Calculated properties

compound; symmetry; case; method; remark; result
NiPd2; C2/m; -; r2SCAN+SOC; -; Ni orbital magnetic moment (spin quantization axis along [0.34 0 1]) 0.068 Bohr magnetons
La2Au4Zn5; Fmmm; -; r²SCAN; -; "unsigned quadrupole coupling constant (QCC) of Au 215 MHz; highest zero-field quadrupole resonance frequency of the Au nuclei 110 MHz"
ScZrFeIr; F-43m; -; r2SCAN+SOC; -; "magnetic anisotropy constant K -12.0 MJ/m³; MAE -5.0 meV per magnetic atom"
CaPtAu3; Cmcm; -; r²SCAN; -; "Pt-site Vzz -20.7 ×10²¹ V/m²; EFG asymmetry parameter η at the Pt site 0.83"
Ca(111) on B-ended ScB2(0001) (aluminium diboride structure); -; -; r2SCAN+rVV10; -; adhesion work (no more than twice the surface energy of the metal) 1.01 J m⁻²
ordered Mg0.5Cd0.5Te0.75Se0.25; C2; -; r2SCAN+rVV10; -; "rms displacement u_rms of Te along [100] at T = 298 K 0.131 Å; Te rms displacement from equilibrium along b, ⟨u_b²⟩^(1/2), at 298 K 0.131 Å; rms displacement of Te along c at 298 K 0.131 Å; rms displacement u_rms of Se along [100] at T = 298 K 0.123 Å; Se rms displacement from equilibrium along b, ⟨u_b²⟩^(1/2), at 298 K 0.128 Å; rms displacement of Se along c at 298 K 0.129 Å"
V7Au; I4/mmm; -; r²SCAN; -; "Au-site Vzz 2.63 ×10²¹ V/m²; EFG asymmetry parameter η at the Au site 0.00; unsigned quadrupole coupling constant (QCC) of Au 34.7 MHz; highest zero-field quadrupole resonance frequency of the Au nuclei 17.4 MHz"
SrSnTeO6; P312; Te on the Sn site (Te_Sn), in the growth that favours it most; r2SCAN with HSE06 band edges; further charges may be stable; formation energy at the VBM for charge state 0 0.97 eV
Gd2CBr2; P-3m1; -; r2SCAN+SOC; -; "local orbital moment on Gd for spin quantisation along the c axis 0.009 Bohr magnetons; μ_orb of Gd (spins ∥ a) 0.010 Bohr magnetons"
Au2Zn7; P-3m1; 197Au Mössbauer spectroscopy; r²SCAN; -; quadrupolar splitting for Au -0.01 mm/s
WO3 glass; -; substitutional P on the O site (P_O); HSE06; "this method failed its lab check; a learned potential made the glass; the carrier often lies away from the defect"; standard deviation of the (+1/0) charge transition level above the VBM across sites 0.19 eV
GaNbO4; C2/m; substitutional Cl on the O site (Cl_O), site 4i at 0.14 0 0.02, in the growth that favours it most; r2SCAN with HSE06 band edges; -; "formation energy at the VBM for charge state +1 -2.19 eV; formation energy at the VBM for charge state 0 1.99 eV"
Ca6Ge2N; P21/c; -; r²SCAN; -; average volume per atom 26.0 Å^3/atom
cubic Zr3N4; -; substitutional O on the N site (O_N), in equilibrium with the phases into which the crystal would decompose; r2SCAN with HSE06 band edges; further charges may be stable; formation energy at the VBM for charge state +1 -0.40 eV
cubic La2O3; -; valence-band holes; HSE06+SOC; -; peak thermoelectric power factor per relaxation time at 900 K 7.7 ×10¹⁰ W/(m K² s)
Co2Ga3; P-3m1; -; r2SCAN+SOC; -; "magnetic anisotropy constant K -0.045 MJ/m³; MAE -0.0095 meV per magnetic atom"